NpBr3 (P63/m) by HSE06 -> net spin moment 1.00 μB per atom
MgVI4 (P2/m) by MS1 -> net spin moment 0.50 μB per atom
Sn₄FeMn (I422), (100)-oriented surface, slab thickness = 6.5 Å by HSE06 -> net spin moment 0.87 μB per atom
MnUBa₂S₂O₄ (I4/mmm) by optB88-vdW+U -> net spin moment 0.50 μB per atom
Co2Pd3Pt5Cu6 (P1) by r²SCAN -> net spin moment 0.32 μB per atom
CoFe₂Mn₂ (Cm) by BEEF-vdW (remark: doubtful) -> net spin moment 1.02 μB per atom
CrNaSe₂ (R3m), (112̄0)-oriented surface, slab thickness = 3.7 Å by HSE03 -> net spin moment 0.75 μB per atom
SnTiZr, slab model of the (001) surface, ~8 Å thick, indexed on the ordered crystal's axes by PBEsol -> net spin moment 0.15 μB per atom
Y3MnAl3Ge2 (P-62m) by r²SCAN (remark: not the ground state) -> net spin moment 0.27 μB per atom
Rh3CoRu3Ti (Pmm2) by MS0 -> net spin moment 0.21 μB per atom
AuMn₂N (R3̄m), (112̄0)-oriented surface, slab thickness = 4.3 Å by HSE06 -> net spin moment 1.98 μB per atom
Fe₃MnHf₄ (P4/mmm), (110)-oriented surface, slab thickness = 4.4 Å by PBEsol -> net spin moment 0.51 μB per atom
CrPdO₄ (I4₁md) by HSE06 -> net spin moment 0.33 μB per atom
PtNi₂F₈ (C2/m), (001)-oriented surface, slab thickness = 4.2 Å by LDA+U (remark: not the ground state) -> net spin moment 0.36 μB per atom
Al₃CuTi₂ (P6₃/mmc), (101̄0)-oriented surface, slab thickness = 4.4 Å by PBEsol -> net spin moment 0.25 μB per atom
Ti₂NiO₅ (Cmcm), (001)-oriented surface, slab thickness = 9.8 Å by r2SCAN+rVV10 -> net spin moment 0.25 μB per atom
Fe3Co8Ni2 (C2/m) by r²SCAN -> net spin moment 1.83 μB per atom
Co₅Mn (P4/mmm), (101)-oriented surface, slab thickness = 11.9 Å by PBEsol (remark: doubtful) -> net spin moment 1.25 μB per atom
NiCo₂Rb₂S₄ (Fmmm), (110)-oriented surface, slab thickness = 7.3 Å by HSE12s -> net spin moment 0.37 μB per atom
Cu₂NiPt₃Co₂ (P1̄) by HSE12 -> net spin moment 0.71 μB per atom
CuCsF₃ (P4/mbm), (100)-oriented surface, slab thickness = 6.4 Å by PBEsol+SOC -> net spin moment 0.04 μB per atom
GaIrFeTi (F4̄3m), (110)-oriented surface, slab thickness = 10.5 Å by PBEsol -> net spin moment 0.15 μB per atom
double perovskite OsFeCa₂O₆, (010)-oriented surface, slab thickness = 8.3 Å by HSE06 (remark: doubtful) -> net spin moment 0.67 μB per atom
Cr₂MnO₈ (P3̄), ultrathin sheet, 1 layer thick by HSE06 -> net spin moment 0.27 μB per atom
CrCoS₂Br₂ (P2₁/m) by HSE03 -> net spin moment 0.50 μB per atom
ZnCoIr₂ (I4̄m2), (100)-oriented surface, slab thickness = 5.5 Å by HSE06 -> net spin moment 0.69 μB per atom
Au₅Ti₃ (P4/mmm) by HISS -> net spin moment 0.46 μB per atom
Fe₄ScP₂ (P4₂/mnm) by HISS -> net spin moment 1.49 μB per atom
Co₇Ti₂, slab model of the (001) surface, ≈12-Å-thick layer by vdW-DF-C09 -> net spin moment 0.82 μB per atom
Ga₂CrS₄ (P3̄m1) by rVV10 -> net spin moment 0.49 μB per atom
CrThS₃ (Pnma), (001)-oriented surface, slab thickness = 8.8 Å by HISS (remark: not the ground state) -> net spin moment 0.80 μB per atom
PtCo (P4/nmm), (001)-oriented surface, slab thickness = 14.4 Å by HSE12s (remark: doubtful: the cells may be in different spin or electronic states, so their differences needn't come from the stated change) -> net spin moment 1.23 μB per atom